Sc2AlB6 [P6/mmm]; r2SCAN meta-GGA; 3d-projected local density of states at the Fermi level per eV per scandium atom 0.60; 3p-projected local density of states at the Fermi level per eV per aluminum atom 0.060; 2p-projected local density of states at the Fermi level per eV per boron atom 0.10
Co3S8 [R-3]; r2SCAN meta-GGA; ρλ figure of merit along the worst transport axis 102 ×10⁻¹⁶ Ω m²; spin polarization P of the electric current 100 %